First-principles data

SrHBr(001) (P4/nmm) covered by Ru(10-10) (P6_3/mmc) by r²SCAN+rVV10 with HSE06 band edges (remark: this method failed a lab check: a barrier's change between two metals on one substrate) => n-SBH 1.82 eV, p-SBH 2.95 eV
SrGeS3 (P2_1/c) by an estimate of the branch point (r²SCAN+rVV10) => branch-point energy relative to the valence band maximum 1.46 eV
P63/mmc MnTe(11-20) on P-3m1 HfS2(0001) by r²SCAN+rVV10 => interface separation energy 0.267 J/m², minimum distance across the interface d_min 3.74 Å, dipole potential step across the interface -0.263 eV
Ca2SnO4(010) (Pbam) covered by Sb2Te(0001) (P-3m1) by r²SCAN+rVV10 with HSE06 band edges (remark: this method failed a lab check: a barrier's change between two metals on one substrate) => n-SBH 1.03 eV, p-SBH 3.45 eV